Formula & Space group & Functional & Result \\
\hline
Y6Ni2Sb & Immm & r2SCAN & ε2 at 3 eV excluding the intraband (Drude) term 12; ε2 at 5 eV excluding the intraband (Drude) term 6.0 \\
antiperovskite Y3TlC & - & r2SCAN & ε2 at 0.5 eV excluding the intraband (Drude) term 21; ε2 at 0.75 eV excluding the intraband (Drude) term 17; ε2 at 1 eV excluding the intraband (Drude) term 15; ε2 at 1.25 eV excluding the intraband (Drude) term 13; ε2 at 1.5 eV excluding the intraband (Drude) term 17; ε2 at 2 eV excluding the intraband (Drude) term 17 \\
CaIrZnAl & Amm2 & r2SCAN & ε2 at 0.5 eV excluding the intraband (Drude) term 92; ε2 at 0.75 eV excluding the intraband (Drude) term 60; ε2 at 1 eV excluding the intraband (Drude) term 31; ε2 at 1.25 eV excluding the intraband (Drude) term 24; ε2 at 1.5 eV excluding the intraband (Drude) term 21; ε2 at 2 eV excluding the intraband (Drude) term 17 \\
Y2NiCu3Ga4 intermetallic & P-4m2, tetragonal & r2SCAN & ε2 at 3 eV excluding the intraband (Drude) term 8.4; ε2 at 5 eV excluding the intraband (Drude) term 8.2 \\